Simulation summary

Compound	Symmetry	System	Theory	Result
Th2Mn3Al	R-3m	(01-12) surface	r²SCAN	surface energy per unit area 1.5 J m-2
tetragonal Na3SiB3O8	No. 81	-	r²SCAN	calculated density 2.99 g/cc; energy relative to competing phases 87 meV per atom; crystal binding energy relative to isolated atoms 5.76 eV/atom
trigonal RuRe2O6	No. 150	-	r²SCAN	net spin moment 0.0 μB/atom
monoclinic SrCoSc2S6	No. 8	-	r²SCAN	atomic volume 20 A^3/atom
triclinic FeP2TeO8	No. 2	-	r²SCAN+U	shear modulus 17 GPa; E 39 GPa
TiMnRuAl	F-43m	(111) surface	r²SCAN+rVV10	surface energy per unit area 2.3 J m-2
orthorhombic BaLaYMnO6	No. 63	-	r²SCAN+U	calculated band gap 1.6 eV
orthorhombic Li2BeC3	No. 51	-	r²SCAN	net spin moment 0.0 μB/atom
orthorhombic MgThN2	No. 62	-	r²SCAN	shear modulus 82.1 GPa; E 210 GPa
orthorhombic CsBiOF4	No. 51	-	r²SCAN	net spin moment 0.0 μB/atom
orthorhombic HfSnO4	No. 29	-	r²SCAN+rVV10	calculated band gap 3.6 eV
orthorhombic SrCr3Ga5	No. 38	-	r²SCAN	formation energy from the elements -0.2 eV/atom
tetragonal PaMnCoSi2	No. 129	(001) surface plane	r²SCAN	surface energy per unit area 2.3 J m-2
cubic YPtAuZn	No. 216	(111) surface plane	r²SCAN+rVV10	surface energy per unit area 1.3 J m-2
tetragonal V4O5	No. 87	-	r²SCAN	bulk elastic modulus 191 GPa
orthorhombic MnRh3Sb4	No. 55	-	r²SCAN+rVV10	largest atomic magnetic moment 4.03 Bohr magnetons; μ_0M 0.00 T; abs(P(E_F)) 0.00 %; E(lowest non-FM order) − E(FM) -6 meV per magnetic atom
YMo2Mn	I4/mmm	-	r²SCAN	calculated density 7.48 g/cc; energy relative to competing phases 239 meV per atom; crystal binding energy relative to isolated atoms 4.45 eV/atom; electronic density of states at the Fermi level N(E_F) 0.73 per eV per atom
hexagonal WCo3	No. 187	-	r²SCAN	largest atomic magnetic moment 1.98 Bohr magnetons; μ_0M 0.00 T; abs(P(E_F)) 0.00 %; E(lowest non-FM order) − E(FM) -5 meV per magnetic atom
triclinic CoSbO2(PO4)	No. 2	-	r²SCAN+U+rVV10	atomic volume 11 A^3/atom
SiB10P10	I41md	-	PBEsol	formation energy from the elements -0.4 eV/atom
tetragonal In2AlN2	No. 131	-	r²SCAN	formation energy from the elements -0.3 eV/atom
Mn2FeRe2F15	Cc	-	r²SCAN+U	largest atomic magnetic moment 4.10 Bohr magnetons; μ_0M 0.00 T
ScPS4	P21/c	-	r²SCAN	calculated band gap 2.6 eV
cubic AlNbMoO7	No. 198	-	HSE06+D3	formation energy from the elements -2.4 eV/atom
monoclinic CsCuCoF6	No. 15	-	r²SCAN+U	bulk elastic modulus 53 GPa
monoclinic HgGaTeSeBr	No. 8	-	r²SCAN+rVV10	calculated density 6.06 g/cc; energy relative to competing phases 51 meV per atom; crystal binding energy relative to isolated atoms 2.60 eV/atom
antiperovskite MgCo3C	-	(210) surface plane	r²SCAN	surface energy per unit area 2.3 J m-2
hexagonal Be3ScN3	No. 194	-	LAK	net spin moment 0.0 μB/atom
rhombohedral LiMnCrS3	No. 161	-	r²SCAN	atomic volume 16 A^3/atom
hexagonal Ti7B3	No. 186	-	r²SCAN	calculated density 4.56 g/cc; energy relative to competing phases 106 meV per atom; crystal binding energy relative to isolated atoms 5.57 eV/atom; electronic density of states at the Fermi level N(E_F) 0.45 per eV per atom
trigonal MgTiWO6	No. 143	-	r²SCAN	formation energy from the elements -2.8 eV/atom
triclinic BaLa3Y2ScHfO12	No. 1	-	HSE06	calculated smallest direct gap 6.06 eV; calculated band gap with SOC 6.02 eV